compound  space group  theory  theoretical E_gap [eV]
VMo4  Fmmm  vdW-DF-cx  0.00